Simulation summary

* V2GaC [P63/mmc, no. 194], Fe_Ga, 1 in 8: MACE-MPA-0 (machine-learned potential) substitution energy E_sub 1.39 eV
* HfZr2N3 [P-6m2], neutral Hf vacancy, 48-atom cell: r2SCAN meta-GGA near-Fermi-level density of states (DOS, window half-width ≈ 0.4 eV) 0.251 states/eV per atom